First-principles data

Within r²SCAN, Mg7In2 (P-31m) is found to have a mean Bader charge on magnesium atoms of 0.51 e and a mean Bader charge on indium atoms of -1.77 e.
Rb5I4Br (I4/mmm) was studied in r²SCAN+rVV10, where its E above hull equals 8 meV/atom, its E_coh per atom equals 2.90 eV atom⁻¹, its density ρ equals 3.58 g/cm^3 and its formation energy E_f calculated with spin–orbit coupling (SOC) equals -1.745 eV atom⁻¹.
Within r²SCAN, ZnTi2C MAX phase is found to have a mean Bader charge on titanium atoms of 1.48 e, a mean Bader charge on zinc atoms of -0.89 e and a mean Bader charge on carbon atoms of -2.07 e.
Within r²SCAN, NbMgSr2O6 (Fm-3m) is found to have a mean combined spin moment of each O atom and the polarization it induces of 0.17 μ_B.